## GaAlNSb [P3m1, trigonal]
r2SCAN results
lowest optical phonon at the zone centre (negative if imaginary): -37.33 cm⁻¹

## Al$_{3}$P$_{2}$As [P-4m2, tetragonal]
r2SCAN results
energy of formation: -0.70 eV per atom

## Mg$_{2}$Hg$_{2}$Zn$_{3}$Te$_{7}$ [R3m, rhombohedral]
PBEsol0+SOC results
volume: 30.9 Å³ per atom

## Mg$_{6}$Ti$_{2}$NbPb$_{3}$ [C2/m, monoclinic]
MACE-MPA-0 (machine-learned potential) results
remark: without LO-TO splitting
top optical phonon: 259 cm⁻¹